ScHf3N5 (space group Cmcm, no. 63), NM calculation by r²SCAN -> ρ 9.99 g/cm³, cohesive energy of the solid 7.15 eV/atom
Mg2Ga2PN5 (space group Pc, no. 7) by r2SCAN+rVV10 -> ρ 4.35 g/cm³, energy above the convex hull of competing phases 9 meV atom⁻¹, cohesive energy of the solid 4.70 eV/atom